Mn2CoPb [F-43m] by rSCAN -> net moment 2.25 μB/atom
VPt4S6Se4 [P3m1] by DFT-LDA -> net moment 0.08 μB/atom
MnPt [P4/mmm], [100] axis strained by +2.25%, remaining dimensions unchanged by r2SCAN meta-GGA -> net moment 0.00 μB/atom
wurtzite MnTe, under biaxial strain of +1% in the (10-10) plane by LAK (remark: not the ground state) -> net moment 2.50 μB/atom